Computed values

PBEsol predicts that tetragonal Na2Bi2O2SSe in P4mm, No. 99 (remark: doubtful: it includes the strain energy of another functional's geometry) has a formation energy of -0.9 eV per atom. LDA predicts that monoclinic Cu2CdSiSTe3 in Cm, No. 8 has a formation energy of -0.1 eV per atom. PBEsol predicts that cubic Rb4H3I in Pm-3m, No. 221 has a formation energy of -0.4 eV per atom. PBEsol predicts that Hf2ZrWN4 in P3m1 has a formation energy of -1.4 eV per atom. SevenNet-0 (machine-learned potential) gives tetragonal Pb3Si5 in I-42m, No. 121 a formation energy of 0.5 eV per atom. rMS-RPBEl predicts that Fe2AlB2 MAB phase has a formation energy of -0.4 eV per atom. HSE06 predicts that orthorhombic Ba4S3Te in Pmmm, No. 47 has a formation energy of -2.2 eV per atom. r²SCAN+SOC gives orthorhombic Hf2ZrMoSi2 in Fmm2, No. 42 a formation energy of -0.6 eV per atom. r2SCAN predicts that monoclinic Pb2Sn2S3Te in Cm, No. 8 has a formation energy of -0.5 eV per atom. MS2 gives triclinic Au4Se4IBr3 in P1, No. 1 (remark: doubtful: it includes the strain energy of another functional's geometry) a formation energy of -0.1 eV per atom. PBEsol gives monoclinic Sc2InAlGa2N6 in Pm, No. 6 a formation energy of -0.9 eV per atom. WC predicts that LiYAl4 in P-3m1 (remark: doubtful: it includes the strain energy of another functional's geometry) has a formation energy of -0.3 eV per atom.